Calculated properties

Formula & Symmetry & System & Functional & Remark & Result \\
\hline
orthorhombic CaGdLuO4 & No. 62 & - & r²SCAN & the magnetic order is undecided & net magnetic moment 1.00 μB/atom \\
trigonal Mg2ZnO3 & No. 164 & - & HSE06 & - & calculated least direct gap 5.14 eV \\
orthorhombic TiNbB4 & No. 47 & - & LDA & - & bulk modulus 299 GPa \\
Sr3Ru2O9 & R-3m & (01-15) surface & r²SCAN & - & surface energy 0.56 J/m2 \\
(0001)-oriented trigonal Ge3N4 surface & No. 159 & - & band alignment in G0W0 (on r²SCAN's bands) & about 0.3 eV less on a face of like energy & ionisation energy by G0W0 8.02 eV; electron affinity by G0W0 3.87 eV; margin for making oxygen at pH 7 by G0W0 2.76 eV \\
(111)-oriented cubic IrCu3 surface & No. 214 & slab: large & r²SCAN & - & adsorption energy of H2O by r2SCAN -0.48 eV; adsorption energy of NH3 by r2SCAN -0.97 eV; adsorption energy of H2O less that of NH3 by r2SCAN 0.50 eV \\
Na4Ag2MnCl8 & C2/m & neutral Ag vacancy, Ag-rich & r²SCAN+rVV10 & - & formation energy 1.06 eV \\
apatite-type Ba5V3O12F & - & interstitial hydrogen (H_i) & the study of a defect (r²SCAN, against HSE06's band edges) & - & defect's formation energy in mid-gap, under the growth that favours it 0.76 eV \\
rhombohedral MgPdAl6V8O32 & No. 146 & - & HSE06 & - & calculated band gap 3.16 eV \\
cubic Rb2LiYH6 & No. 225 & - & r²SCAN & - & calculated least direct gap 3.43 eV \\
(0001)-oriented rhombohedral RbTa8C4Se8 surface & No. 160 & - & BEEF-vdW, on RPBE's structures & - & adsorption energy of O by BEEF-vdW 2.12 eV \\
(101)-oriented monoclinic Mg4CdO5 surface & No. 12 & - & the study of adsorption in HSE06 (starting from r²SCAN's structures) & - & adsorption energy of H by HSE06 0.60 eV \\